First-principles data

Na4Np3ZrS8 [R-3m, No. 166]; r²SCAN; mean Bader basin volume (Na) 9.3 Å³; mean Bader basin volume (Np) 20.8 Å³; mean Bader basin volume (Zr) 14.1 Å³; mean Bader basin volume (S) 31.6 Å³
SrCaHgAs2 [Cmc21]; r2SCAN+rVV10; mean Bader basin volume (Sr) 20.5 Å³; mean Bader basin volume (Ca) 13.9 Å³; mean Bader basin volume (Hg) 26.6 Å³; mean Bader basin volume (As) 34.9 Å³
CaYbBr4 [Cmmm, No. 65]; r2SCAN+rVV10; mean Bader basin volume (Ca) 13.8 Å³; mean Bader basin volume (Yb) 17.1 Å³; mean Bader basin volume (Br) 41.6 Å³
Na2PbV2O7 [R32, No. 155]; r²SCAN; mean Bader basin volume (Na) 9.8 Å³; mean Bader basin volume (Pb) 23.0 Å³; mean Bader basin volume (V) 7.9 Å³; mean Bader basin volume (O) 19.3 Å³
LaAgZn2 [Cmcm, No. 63]; r²SCAN; mean Bader basin volume (La) 22.9 Å³; mean Bader basin volume (Ag) 23.0 Å³; mean Bader basin volume (Zn) 18.7 Å³
CaPd3Bi2 [C2/m]; r²SCAN; mean Bader basin volume (Ca) 14.8 Å³; mean Bader basin volume (Pd) 21.2 Å³; mean Bader basin volume (Bi) 26.6 Å³
Ba2NF [Fd-3m, No. 227]; r²SCAN; mean Bader basin volume (Ba) 27.0 Å³; mean Bader basin volume (N) 20.7 Å³; mean Bader basin volume (F) 16.8 Å³
FeCu3 [P-6m2, No. 187]; r²SCAN; mean Bader basin volume (Fe) 11.6 Å³; mean Bader basin volume (Cu) 11.6 Å³
Mg2Co3MnS8 [R-3m]; r²SCAN; mean Bader basin volume (Mg) 6.3 Å³; mean Bader basin volume (Co) 9.5 Å³; mean Bader basin volume (Mn) 10.0 Å³; mean Bader basin volume (S) 23.8 Å³
GdMg2Ag [Fm-3m, No. 225]; r²SCAN; mean Bader basin volume (Gd) 24.8 Å³; mean Bader basin volume (Mg) 10.7 Å³; mean Bader basin volume (Ag) 41.9 Å³
PrSiAs3 [Pna2_1, No. 33]; r²SCAN; mean Bader basin volume (Pr) 21.0 Å³; mean Bader basin volume (Si) 12.3 Å³; mean Bader basin volume (As) 28.4 Å³
Ni6Si2B [P-62m, No. 189]; r²SCAN; mean Bader basin volume (Ni) 10.3 Å³; mean Bader basin volume (Si) 10.4 Å³; mean Bader basin volume (B) 7.2 Å³
φ-Mn3Al10; r²SCAN; mean Bader basin volume (Mn) 20.9 Å³; mean Bader basin volume (Al) 13.0 Å³
antiperovskite Ni3CdN; r²SCAN; mean Bader basin volume (Ni) 10.7 Å³; mean Bader basin volume (Cd) 15.5 Å³; mean Bader basin volume (N) 8.1 Å³
CaMgPtIn [Cmc2_1, No. 36]; r²SCAN; mean Bader basin volume (Ca) 14.7 Å³; mean Bader basin volume (Mg) 8.1 Å³; mean Bader basin volume (Pt) 35.4 Å³; mean Bader basin volume (In) 31.3 Å³
K4CaZn3F12 [Im-3m]; r²SCAN; mean Bader basin volume (K) 18.6 Å³; mean Bader basin volume (Ca) 10.7 Å³; mean Bader basin volume (Zn) 8.4 Å³; mean Bader basin volume (F) 14.4 Å³
Sc2NiGe [P21/m]; r²SCAN; mean Bader basin volume (Sc) 11.7 Å³; mean Bader basin volume (Ni) 21.6 Å³; mean Bader basin volume (Ge) 26.3 Å³
La2Ge2Bi [Cmmm, No. 65]; r2SCAN+rVV10; mean Bader basin volume (La) 24.3 Å³; mean Bader basin volume (Ge) 24.2 Å³; mean Bader basin volume (Bi) 38.1 Å³
Ag3Zn7Ga [P3m1, No. 156]; r²SCAN; mean Bader basin volume (Ag) 18.8 Å³; mean Bader basin volume (Zn) 15.0 Å³; mean Bader basin volume (Ga) 15.9 Å³
CdS2O7 (cadmium pyrosulfate) [P2_1/c, No. 14]; r²SCAN; mean Bader basin volume (Cd) 14.3 Å³; mean Bader basin volume (S) 3.7 Å³; mean Bader basin volume (O) 16.3 Å³
Ca6Ge2NS [P2_1/c, No. 14]; r2SCAN+rVV10; mean Bader basin volume (Ca) 15.2 Å³; mean Bader basin volume (Ge) 51.8 Å³; mean Bader basin volume (N) 20.6 Å³; mean Bader basin volume (S) 31.4 Å³
Fr2NpS3 [C2/c]; r2SCAN+rVV10; mean Bader basin volume (Fr) 45.1 Å³; mean Bader basin volume (Np) 21.8 Å³; mean Bader basin volume (S) 37.4 Å³
Ca(SCN)2 (calcium thiocyanate) [C2/c, No. 15]; r²SCAN; mean Bader basin volume (Ca) 13.4 Å³; mean Bader basin volume (C) 9.7 Å³; mean Bader basin volume (N) 17.7 Å³; mean Bader basin volume (S) 26.6 Å³
Ba2ZnSnTe5 [Cmc2_1, No. 36]; r2SCAN+rVV10; mean Bader basin volume (Ba) 28.3 Å³; mean Bader basin volume (Zn) 19.5 Å³; mean Bader basin volume (Sn) 23.4 Å³; mean Bader basin volume (Te) 42.6 Å³